Calculated properties

Cu2AgSbTe4 (I-42m), As at the Te position (As_Te), 1 of 20 replaced | PET-OMAD-S (machine-learned potential) | substitution energy 0.46 eV
CdMgSTe (I212121), As at the S position (As_S), 1 of 8 replaced | SevenNet-0+D3(BJ) (machine-learned potential) | substitution energy 2.12 eV
TaSiC2 (Cm), Ge at the C position (Ge_C) (site 5 of 8), 1 of 24 replaced | HSE06 | substitution energy 3.34 eV
In5CaO8 (F-43m), Sn at the In position (Sn_In) (4-fold site), 1 of 20 replaced | r²SCAN (remark: doubtful) | substitution energy 0.56 eV
AgPd4La2Si3 (P-4m2), Cu at the Pd position (Cu_Pd) (site 2 of 3), 1 of 16 replaced | r²SCAN+SOC (remark: doubtful: it includes the strain energy of another functional's geometry) | substitution energy 0.98 eV
TiO (titanium monoxide) (P-62m), Fe at the Ti position (Fe_Ti) (6-fold site), 1 of 18 replaced | HSE06 | substitution energy 3.20 eV
Ge5Si2C (Pm), Sb substituting for Ge (site 3 of 5), 1 in 20 | BEEF-vdW (remark: doubtful: it includes the strain energy of another functional's geometry) | substitution energy 0.26 eV
Ti2Hf2GeSi7 (C2), Al at the Ge position (Al_Ge), 1 of 4 replaced | rev-vdW-DF2 (remark: doubtful: it includes the strain energy of another functional's geometry) | substitution energy 0.07 eV
AlB2-type magnesium diboride (P6/mmm), Ti at the Mg position (Ti_Mg), 1 of 8 replaced | GGA-PBEsol | substitution energy -2.22 eV
Mg3Au2Ag2 (C2/m), Zn substituting for Mg (next to 2 Ag, 6 Au and 6 Mg), 1 in 12 | GGA-PBEsol | substitution energy 0.62 eV
Ni3CuSr2Sb4 (C222), Pt at the Ni position (Pt_Ni) (5-fold site), 1 of 9 replaced | HSE06 | substitution energy -0.73 eV
Al2RhRu2Nb (P4mm), Ni at the Ru position (Ni_Ru) (8-fold site), 1 of 8 replaced | LDA (remark: doubtful: it includes the strain energy of another functional's geometry) | substitution energy -0.13 eV